Calculated properties

At the r²SCAN+D3(BJ) level, WReS2Te2 (space group P-6m2, #187) shows a density of states within about 0.2 eV of the Fermi level of 0.273 states/eV per atom.
At the r²SCAN+rVV10 level, ordered NbAs0.25P0.75 (space group Pmm2, #25) (remark: doubtful) shows a density of states within about 0.2 eV of the Fermi level of 0.108 states/eV per atom.
At the DFT (PBE) level, Hf3AlN (space group Cmcm, #63) ((001) in-plane biaxial strain of +0.75%) shows a density of states within about 0.2 eV of the Fermi level of 0.484 states/eV per atom, an energy relative to the unstrained cell of 1.581 meV/atom and a mean in-plane stress, positive in tension of 2.058 GPa.
According to PBE+D3(BJ), MoReS3Se (space group P3m1) has a density of states within about 0.2 eV of the Fermi level of 0.515 states/eV per atom, a spin polarisation near the Fermi level of 15.05 % and a largest spin moment on one atom of 0.379 μB.
According to PBE+D3, a sheet of CuTe (+1% equibiaxial in-plane strain) has a density of states within about 0.2 eV of the Fermi level of 0.335 states/eV per atom.
According to DFT (r2SCAN), Hf3Nb3C4 (space group P3m1, #156) has a density of states within about 0.2 eV of the Fermi level of 0.596 states/eV per atom.
According to DFT (PBEsol), NaMg4Sc (space group F-43m, #216) (uniaxial [111] strain of -1.2%) has a density of states within about 0.2 eV of the Fermi level of 0.866 states/eV per atom, an energy relative to the unstrained cell of 0.878 meV/atom and a uniaxial stress, positive in tension of -0.866 GPa.
According to DFT (PBEsol), ZrSiO4 (space group P4/mmm, #123) (remark: doubtful) has a density of states within about 0.2 eV of the Fermi level of 0.039 states/eV per atom.
At the DFT (LDA) level, NiAs-type MoN (space group P6_3/mmc, #194) shows a density of states within about 0.2 eV of the Fermi level of 0.452 states/eV per atom and a mean Fermi velocity of 7.143 10⁵ m/s.
At the SCAN level, Pb2HgTe3 (space group Immm, #71) (remark: doubtful) shows a density of states within about 0.2 eV of the Fermi level of 0.253 states/eV per atom.
According to rSCAN, WMoO2S2 (space group P-6m2, #187) (pressurized to 2 GPa) has a density of states within about 0.2 eV of the Fermi level of 0.113 states/eV per atom.
At the DFT (PBEsol) level, TiHfCN (space group R3m, #160) (uniaxial [1-100] strain of +1.2%) shows a density of states within about 0.2 eV of the Fermi level of 0.306 states/eV per atom and a mean Fermi velocity of 6.447 10⁵ m/s.